DFT results

AlHg2CuS4 (space group No. 82), (110) surface, top layer half a layer of CuHg, then S by r²SCAN → filled surface states above valence top 0.23 eV, tensile surface stress averaged over directions 0.1 N/m
CuSiF6·4H2O (space group No. 14), (001) surface, top layer FH2, then FO by r²SCAN+rVV10 → filled surface states above valence top 0.19 eV, empty surface states below conduction bottom 0.89 eV, tensile surface stress averaged over directions 0.6 N/m
Ba2UO10P2 (space group No. 2), (111) surface, top layer 2 O, then 4 O by r²SCAN → filled surface states above valence top 0.64 eV, tensile surface stress averaged over directions 0.4 N/m
Ca2GeS4 (space group No. 62), (010) surface, top layer half a layer of Ca, then S by r²SCAN+rVV10 → filled surface states above valence top 0.48 eV, tensile surface stress averaged over directions 0.8 N/m
Gd4Hf3O12 (space group P-1), (111) surface, ending in O over O and O by r²SCAN → filled surface states above valence top 0.30 eV, empty surface states below conduction bottom 0.17 eV, tensile surface stress averaged over directions 3.1 N/m
ZnGeN2 (space group No. 14), (010) surface, top layer ZnGeN2, then ZnGeN2 by r²SCAN → filled surface states above valence top 0.13 eV, tensile surface stress averaged over directions -0.8 N/m
Ba3Sb4 (space group No. 43), (100) surface, top layer 2 Sb, then 3 Ba by r²SCAN+rVV10 → filled surface states above valence top 0.34 eV, tensile surface stress averaged over directions -0.6 N/m
NbInO4 (space group No. 12), (110) surface, top layer O, then O and In by r²SCAN → filled surface states above valence top 0.34 eV, tensile surface stress averaged over directions 2.1 N/m
Ru3HfBa4O12 (space group No. 166), (10-11) surface, top layer half a layer of Hf, then Ba by r²SCAN → filled surface states above valence top 0.27 eV, tensile surface stress averaged over directions 0.5 N/m
BaSiO3 (space group C2/c), (110) surface, ending in half a plane of Ba over O, O, Ba and Si by r²SCAN → filled surface states above valence top 0.83 eV, empty surface states below conduction bottom 0.64 eV, tensile surface stress averaged over directions -0.2 N/m
CuLaSrSe3 (space group No. 63), (010) surface, top layer half a layer of Sr, then 2 Se by r²SCAN+rVV10 → filled surface states above valence top 0.24 eV, tensile surface stress averaged over directions -0.7 N/m
GaYBa2Te5 (space group No. 36), (010) surface, top layer half a layer of Te, then Te by r²SCAN+rVV10 → filled surface states above valence top 0.59 eV, tensile surface stress averaged over directions 0.0 N/m
Sb6O15S2 (space group No. 37), (100) surface, top layer O, then O, S, SbO, O, O, O, Sb, Sb and O by r²SCAN → filled surface states above valence top 0.45 eV, empty surface states below conduction bottom 0.21 eV, tensile surface stress averaged over directions -0.1 N/m
orthorhombic Sr2SiO4, (100) surface, top layer Sr, then O, 2 O, Si and Sr2O2 by r²SCAN → filled surface states above valence top 0.73 eV, empty surface states below conduction bottom 1.11 eV, tensile surface stress averaged over directions 0.3 N/m
C5H6N3NaO7 (space group No. 11), (011) surface, top layer half a layer of H, then O, half a layer of H and Na by r²SCAN+rVV10 → filled surface states above valence top 0.13 eV, tensile surface stress averaged over directions -0.1 N/m
ZnLu2O4 (space group No. 12), (001) surface, top layer O, then Lu by r²SCAN → filled surface states above valence top 0.20 eV, tensile surface stress averaged over directions 1.2 N/m
Sm2C3N6 (space group No. 12), (010) surface, top layer Sm2C3N6, then Sm2C3N6 by r²SCAN (remark: 4f levels left out) → filled surface states above valence top 0.36 eV, empty surface states below conduction bottom 0.13 eV, tensile surface stress averaged over directions 0.0 N/m
V2CuBaO7 (space group No. 62), (101) surface, top layer 2 O, then Cu, V, 2 O and 2 O by r²SCAN → filled surface states above valence top 0.17 eV, empty surface states below conduction bottom 0.24 eV, tensile surface stress averaged over directions -0.4 N/m
In2Te2S (space group No. 44), (130) surface, top layer In, then Te by r²SCAN+rVV10 → filled surface states above valence top 0.36 eV, tensile surface stress averaged over directions -0.1 N/m
BeCdS2 (space group No. 26), (010) surface, top layer S, then Be by r²SCAN → filled surface states above valence top 0.46 eV, tensile surface stress averaged over directions 0.0 N/m
TiZrO4 (space group No. 13), (10-1) surface, top layer O, then ZrTiO2 by r²SCAN → filled surface states above valence top 0.54 eV, tensile surface stress averaged over directions 1.6 N/m
SnBaS3 (space group No. 62), (112) surface, top layer half a layer of S, then half a layer of S and 2 S by r²SCAN+rVV10 → filled surface states above valence top 0.28 eV, tensile surface stress averaged over directions 0.8 N/m
Sr3Ge2B6O16 (space group No. 2), (011) surface, top layer O, then SrO by r²SCAN → filled surface states above valence top 0.49 eV, tensile surface stress averaged over directions 0.0 N/m
GaIrS (space group Pmn21), (010) surface, ending in S over Ir by r²SCAN → filled surface states above valence top 0.61 eV, tensile surface stress averaged over directions 0.1 N/m
MgCl2·H2O (space group Pnma), (100) surface, ending in Cl over H by r²SCAN+rVV10 → filled surface states above valence top 0.34 eV, empty surface states below conduction bottom 0.30 eV, tensile surface stress averaged over directions 0.2 N/m
SrZrP2O8 (space group No. 2), (011) surface, top layer O, then 2 O by r²SCAN → filled surface states above valence top 0.91 eV, tensile surface stress averaged over directions 0.7 N/m
BaSi7N10 (space group No. 7), (010) surface, top layer N, then Ba, 2 Si and 2 N by r²SCAN → filled surface states above valence top 0.62 eV, empty surface states below conduction bottom 1.18 eV, tensile surface stress averaged over directions 0.1 N/m
kagome-staircase V2Ni3O8, (110) surface, top layer O, then half a layer of O and NiVO by r²SCAN+U → filled surface states above valence top 0.36 eV, empty surface states below conduction bottom 0.18 eV, tensile surface stress averaged over directions 0.3 N/m
CdLi2SiO4 (space group No. 31), (110) surface, top layer Cd, then O by r²SCAN → filled surface states above valence top 0.21 eV, empty surface states below conduction bottom 0.19 eV, tensile surface stress averaged over directions -0.3 N/m
double perovskite TmSr2SbO6, (010) surface, top layer O, then O and SrO by r²SCAN (remark: 4f levels left out) → filled surface states above valence top 0.80 eV, empty surface states below conduction bottom 1.22 eV, tensile surface stress averaged over directions 0.7 N/m
witherite (BaCO3), (101) surface, top layer 2 O, then BaC by r²SCAN → filled surface states above valence top 0.21 eV, tensile surface stress averaged over directions 0.3 N/m
Ba4Zr3O10 (space group I4/mmm), (100) surface, ending in Ba4Zr3O10 over Ba4Zr3O10 by r²SCAN → filled surface states above valence top 0.70 eV, tensile surface stress averaged over directions 1.6 N/m